formula; theory; remark; reaction energy (each species adsorbed separately) [eV]
loss of one H atom from adsorbed C2H2 to the surface, forming CHC* and H*, on Al-terminated NiAl(100); r²SCAN+rVV10//rev-vdW-DF2; not checked against measurements; 0.42